Simulation summary

antifluorite Rb2O by HSE06 -> calculated least direct gap 3.50 eV
rhombohedral Cd1 F6 Hf1 (space group R-3, #148) by HSE06 -> calculated least direct gap 8.37 eV
CaBiO2Cl (space group I4mm) by r²SCAN -> calculated least direct gap 3.00 eV
cubic B1 H3 Li1 (space group Pa-3, #205) by HSE06 -> calculated least direct gap 7.21 eV
tetragonal Ag2 Ge1 Se4 Zn1 (space group I-4, #82) by HSE06 -> calculated least direct gap 1.28 eV
Na3H3Se2S (space group P3m1) by HSE06 -> calculated least direct gap 3.76 eV
chalcopyrite ZnSiP2 by HSE06 -> calculated least direct gap 1.97 eV [lab value: smallest direct gap = 2.98 eV (chalcopyrite, A transition, pseudodirect material)]
Rb2Se5 (space group C2/m) by HSE06 -> calculated least direct gap 1.80 eV
monoclinic Al1 In1 O4 Si1 (space group P2_1/c, #14) by r²SCANh -> calculated least direct gap 3.62 eV, density 3.70 g/cm³
Rb2AgRhI6 (space group P-3m1) by HSE06 -> calculated least direct gap 1.71 eV
tetragonal H1 Mg1 N1 (space group P4/nmm, #129) by HSE06 -> calculated least direct gap 3.16 eV
erlichmanite (OsS2) by HSE06 -> calculated least direct gap 1.15 eV